Simulation summary

Task: estimate the r²SCAN+rVV10 on r²SCAN geometries result for the recoil ejection of SiF from the surface of chlorine-terminated silicon (100)-(2×1) with singly capped dimer atoms and 5.1 × 10¹⁴ cm⁻² of fluorine in place of chlorine (kick along the outward normal to the group SiF as a whole, which has 3 Si-Si bonds to the surface and whose Si lies 1.93 Å below the highest atom, 1.18 nm² cell at 0 K) (remark: the same calculation in r2SCAN missed its lab check on differences between elements' cohesive energies).
Answer: unrelaxed removal energy of neutral SiF (all atoms fixed) 6.49 eV

Task: estimate the optB88-vdW on rev-vdW-DF2 geometries result for an ordered monolayer of the carboxylic acid C12H22O2 (R-COOH → RCOO* + H*, R = undec-10-enyl, H* on a surface anion) on bare α-Al2O3(0001) (remark: this kind of calculation missed its lab check).
Answer: grafting density giving the lowest per-molecule energy (of 2.56, 3.41 and 5.11) 3.41 molecules/nm²

Task: estimate the HSE06 on r²SCAN+rVV10 geometries result for an (100)-oriented 180° domain boundary in polar orthorhombic ZrO₂, space group Pca2_1 (with the tetragonal pattern kept and the polar layers in register, at -1% biaxial strain across the polar axis) (remark: not checked against measurements).
Answer: calculated bandgap energy (of a single domain, on the supercell's k-mesh) 5.5 eV, calculated bandgap energy (with the walls, on the supercell's k-mesh) 5.5 eV, valence band maximum referenced to the monodomain VBM 0.03 eV and E_c − E_c(single domain) -0.02 eV

Task: estimate the harmonic transition-state theory on rev-vdW-DF2 result for the step in which adsorbed CHCHCHCHCCHO and adsorbed O react to give adsorbed CCHCHCHCCHO and adsorbed OH on Ir(211) (remark: this method missed its lab check on barriers; a much lower path may exist).
Answer: 200 °C forward rate constant per site at unit coverages, log10(k/s⁻¹) -10.6, 300 °C forward rate constant per site at unit coverages, log10(k/s⁻¹) -6.3, 400 °C forward rate constant per site at unit coverages, log10(k/s⁻¹) -3.3 and 300 °C reverse rate constant per site at unit coverages, log10(k/s⁻¹) -3.6

Q: What does r2SCAN give for a Ga atom (with a share of the trapped electrons; neighbours O at 1.84, 1.95 and 1.95 Å; nearest metal Ga at 2.41 Å; 2.42 Å from the defect) at interstitial H (charge -1; as a hydroxyl; nearest metals Ga at 2.3 Å, Ga at 2.4 Å, Ga at 2.4 Å, Ga at 2.9 Å and Ga at 3.0 Å) in amorphous Ga-Zn oxide (Ga:Zn = 5:1) (remark: not checked against measurements; a learned potential made the glass; metals trap two of the electrons, and in HSE06 such forms are almost never as stable as charge +1; without the cell's charged background, about 0.2 eV higher per unit of positive charge; with the core hole its sign may differ)?
A: The Ga 1s binding energy shift without final-state effects, relative to the Ga average in the defect-free film is -0.45 eV and the initial-state Ga 1s core-level binding energy shift relative to the same atom in the defect-free structure is 0.15 eV.

Task: estimate the scalar-relativistic r²SCAN result for a single gas-phase pair of neutral Ti and Ni atoms (lowest electronic state found, the interaction energy over the bare nuclei's repulsion) (remark: not checked against measurements).
Answer: interatomic screening function at 0.5 Å separation 0.0612, interatomic screening function at 0.6 Å separation 0.0372 and interatomic screening function at 0.7 Å separation 0.0235

Task: estimate the r²SCAN+rVV10 with HSE06 band edges result for a Pd interstitial (Pdᵢ) in h-BN (remark: a lower state may be missing; a charge may not be stable).
Answer: maximum stable charge state, q_max 2 e

Task: estimate the PBEsol on HSE06 geometries result for C on Si's site next to C on Si's site in alpha-quartz SiO2 [P3221] (charge +1, spin 1/2, about C1 symmetry, nucleus: Si with 4 O at 1.61 Å, 3.53 Å from the atom with the most spin) (remark: the isotropic part lacks core polarization).
Answer: ²⁹Si isotropic hyperfine coupling constant 1.97 MHz and ²⁹Si dipolar hyperfine coupling T (A∥ = a_iso + 2T) -0.53 MHz

Q: What does r2SCAN give for substitutional Ag (AgRe) in hexagonal Re [P6₃/mmc]?
A: The QTAIM atomic charge q(Ag) is -0.33 e, the Ag magnetic moment is 0.0 μ_B, the defect relaxation volume is 1.0 Å³ and the nearest Ag–Re separation is 2.76 Å.

Q: What does transition-state theory on HSE06-D3(BJ)//r²SCAN+rVV10 give for the reaction NMe3 → C3H9N* (in which the surface's N-Si bond parts; NMe3 = trimethylamine) on amorphous Si₃N₄ with surface densities of 4.3 NH₂ and 4.3 NH per nm² (1.16 nm² cell, gas at 10 Pa) (remark: r2SCAN+rVV10 missed its lab check on sticking probabilities; its edge-sharing tetrahedra may be unusually reactive; one patch of a glass that a learned potential made; the slab has a lower form)?
A: The Arrhenius parameter E_a for the rate constant from the adsorbed state at 250 °C is 1.36 eV, the decadic logarithm of the rate coefficient in s⁻¹ for reaction out of the adsorbed state at 250 °C is -2.0 and the log10 of the site-normalised forward rate (s⁻¹) at 250 °C, reverse step neglected is -8.4.

Task: estimate the r2SCAN result for wz-AlN:Zn,Zr with 16.7% Zn and 16.7% Zr as percentages of all cation sites ((0001) film at +1% biaxial strain, one quasi-random Al32Zn8Zr8N48 cell) (remark: the same calculation in r2SCAN+rVV10 missed its lab check).
Answer: basal-plane high-frequency permittivity ε_∞,11, 3 ∥ c 5.22 and electronic dielectric constant along [0001] 5.41

Task: estimate the r²SCAN+rVV10 with PBEsol's Born charges and ε∞ result for TiO₂ in the rutile structure with La on 2 of the Ti sites and H on 2 of the interstitial sites in 8 formula units (lowest arrangement found, stress-free, space group P-1, the ideal rutile cell's axes a ≤ b, single domain at 0 K and fixed strain) (remark: this method missed its lab check; the rutile cell is probably only metastable; the rutile cell is partly reconstructed; functionals disagree on whether it's polar; undoped rutile TiO2 comes out much too soft).
Answer: large-signal permittivity along c over ±1 MV/cm 103, induced polarization ΔP_c (E ∥ c, 1 MV/cm) 9.00 μC/cm2 and charged energy density for a c-axis field of 1 MV/cm 4.03 J/cm³

Q: What does r²SCAN ΔSCF give for an In atom (with a share of the trapped electrons; neighbours O at 2.12, 2.14, 2.39 and 2.43 Å; nearest metal Ga at 2.64 Å; 1.92 Å from the defect) at an O vacancy (charge 0; the missing O was bonded to 1 In, 1 Ga and 2 Zn; nearest metals Ga at 1.5 Å, In at 1.9 Å, Zn at 2.4 Å, Zn at 2.5 Å and Zn at 3.6 Å) in InGaZnO₄ (amorphous, low density, 5.24 g/cm³) (remark: not checked against measurements; a learned potential made the glass)?
A: The In 3d chemical shift in binding energy, referenced to the average of all In sites in the defect-free film is 0.02 eV.

Q: What does ωB97X-D3(BJ) give for gaseous Ir(EtCp)(CO)⁻ (doublet, anion of: carbonyl(ethylcyclopentadienyl)iridium)?
A: The min. Ir-C distance (centre to ligand) is 1.801 Å, the largest Ir–C separation between centre and ligand is 2.330 Å and the C-Ir-EtCp angle is 153 degrees.

Task: estimate the r²SCAN+rVV10 result for MoO2Cl2 adsorbed on a full inhibitor layer of butanethiol (bound by BuSH + OH* → C4H9S* + H2O; 3.3 per nm²) on amorphous HfO₂ with 6.7 OH/nm² (1.19 nm² cell) (remark: one patch of a glass that a learned potential made).
Answer: minimum Cl(molecule)–H(surface) distance 2.26 Å, minimum O(molecule)–H(surface) distance 1.78 Å, nearest-neighbor distance from the molecule's Mo to inhibitor S 2.53 Å, height of the precursor Mo atom above the topmost heavy atom of the undisturbed layer -1.9 Å and total Bader charge of the adsorbed molecule -0.34 e

Q: What does HSE06 on r²SCAN geometries give for cubic GaAs [F4̄3m] (under a constant hydrostatic tension of 2 GPa, in tension along [111], other stresses relaxed, stress and strain counted from the hydrostatic state) (remark: not checked against measurements)?
A: The ideal tensile strength estimated at the r2SCAN peak strain is 10.7 GPa.

Q: What does optB88-vdW//rev-vdW-DF2 give for the reaction Rh(CH2CHCHCH2)(Cp)* + O* → Rh(Cp)* + CH2CHCHCH2O* on Rh(211) (remark: this method puts whole depositions too far uphill)?
A: The reaction energy relative to isolated adsorbed species, without coadsorbate interactions is -0.61 eV.

Task: estimate the CCSD(T)//PBE0-D3(BJ) result for the gas-phase reaction ZnF → Zn + F.
Answer: bond dissociation enthalpy at 298 K 282.9 kJ/mol

Q: What does PBE0-D3(BJ)/SMD//B3LYP-D4 with no outer waters and a literature proton hydration energy give for the aqueous half-reaction [Ru(C2H3N3)(H2O)5]³⁺ + e⁻ ⇌ [Ru(C2H3N3)(H2O)5]²⁺ (ligand, in any protonation state: 1,2,4-triazole) (remark: the same calculation in ωB97M-V/SMD missed its lab check; the method's mean absolute error on like measurements is 0.38 V)?
A: The standard electrode potential vs SHE is 0.73 V.

Task: estimate the HSE06 result for a Ga atom (bonded to 1 H at 1.56 Å and 3 As at 2.47 to 2.48 Å; 1.0 Å into the GaAs from the interface) in a stack of HfO₂/GaAs(110) (remark: one small model of the interface).
Answer: ground-state Ga partial charge from intrinsic atomic orbitals 0.05 e

Task: estimate the HSE06 result for interstitial Cu in zinc-blende GeSi [F-43m].
Answer: shortest Cu–Si bond length, q = +1 2.41 Å

Q: What does HSE06 on r²SCAN+rVV10 geometries give for Gd-doped monoclinic ZrO₂ (P21/c) with Gd on 6.25% of cation sites and charge-compensating vacancies on 1.56% of O sites (clamped to the polar phase's (111) plane at +3% biaxial strain, in its own lowest orientation, one quasi-random Zr30Gd2O63 cell) (remark: not checked against measurements; 4f levels left out)?
A: The calculated bandgap energy (counting any defect levels) is 5.2 eV.

Task: estimate the LAK on r²SCAN geometries result for a Ga atom (bonded to 5 O at 1.85 to 2.04 Å) (the higher in coupling of 2 such) in amorphous In-Ga-Zn oxide (In:Ga:Zn = 2:2:1) (defect-free, quenched sample 6) (remark: such values missed their lab check; a learned potential made the glass; the sign means little, as η is near 1).
Answer: ⁷¹Ga C_Q -16.9 MHz

Q: What does LDA + Landauer transport give for titanium incorporated on the nickel sublattice at the Σ5 (310) symmetric tilt grain boundary about [001] in CsCl-type NiAl (1.29 solute atoms per nm²) (remark: the same calculation in r2SCAN missed its lab check on pure metals' clean boundaries; what a magnetic solute adds depends strongly on the functional; the functionals differ on the solute's moment; may not be converged; its magnetic state is unsure)?
A: The increase in resistance-area product over the clean boundary is 0.401 fΩ m², the RA product is 0.950 fΩ m², the average electron reflection coefficient is 48.9 % and the Landauer–Büttiker conductance per unit area is 0.5149 ×10¹⁵ S/m².